r2SCAN+rVV10 predicts that an inhibitor layer of ethanol (bound by EtOH → C2H5O* + ½ H2) on bare W(110) (1.48 nm² cell, 0.7 molecules per nm²) has a Φ of 4.41 eV.
r2SCAN+rVV10 gives coherently strained Nb on Mo(100) (2 monolayers) (remark: the slab's magnetism may be an artefact) a Φ of 4.08 eV, a d_min(first layer–Mo_sub) of 2.75 Å, a Bader charge q per atom, first atomic layer of 0.36 e, an abs(m_s) per atom in the topmost layer, Hirshfeld partitioning of 0.23 μB and a top-layer ε_d relative to E_F of 0.57 eV.
RPBE on rescaled r2SCAN geometries gives a suspended (111)-oriented film, 0.95 nm in thickness, of cubic gold (Au) (Fm-3m) (number of atomic layers N = 4) (remark: this method missed its lab check on elements' work functions) a work function Φ of 5.01 eV.
PBEsol gives a suspended (111)-oriented film, 2.2 nm in thickness, of cubic cobalt metal (Co) (Fm-3m) (number of atomic layers N = 11) (remark: this method missed its lab check on elements' work functions) a work function Φ of 5.18 eV.
RPBE on rescaled r2SCAN geometries gives a suspended (111)-oriented film, 1.84 nm in thickness, of cubic cobalt disilicide (CoSi2) (Fm-3m) (atomic layers: 18, termination: Si on Co (both surfaces), as-cut outer layer spacing: 0.77 Å, adsorbate: N (ordered, top surface), coverage: 8.2 atoms/nm²) (remark: this method missed its lab check on elements' work functions) an average work function of the top and bottom surfaces of 5.00 eV.
rev-vdW-DF2 gives an atomic O adlayer on Si-terminated C49-TiSi2(021) (a < c < b) (supercell area of 1.36 nm²) a work function for an areal density of 0.7 adsorbates per nm² of 4.98 eV, a Bader net charge per adsorbed species (mean) at 0.7/nm² of -1.43 e, a work function for an areal density of 2.2 adsorbates per nm² of 5.13 eV, a Bader net charge per adsorbed species (mean) at 2.2/nm² of -1.38 e, a work function for an areal density of 3.7 adsorbates per nm² of 5.28 eV and a Bader net charge per adsorbed species (mean) at 3.7/nm² of -1.36 e.
r2SCAN predicts that a suspended (100)-oriented film, 0.75 nm in thickness, of cubic ruthenium monoaluminide (RuAl) (Pm-3m) (5-atomic-layer slab with two Al-terminated surfaces) (remark: this method missed its lab check on elements' work functions) has a work function Φ of 3.10 eV.
rev-vdW-DF2 predicts that an adlayer of CHC on Si-terminated NiSi2(111) (1.15 nm² cell) (remark: the surface itself rearranges; at best metastable in rev-vdW-DF2; lies above a mixture of thinner and denser layers in rev-vdW-DF2) has a work function for an areal density of 11.3 adsorbates per nm² of 3.48 eV and a Bader net charge per adsorbed species (mean) at 11.3/nm² of -1.28 e.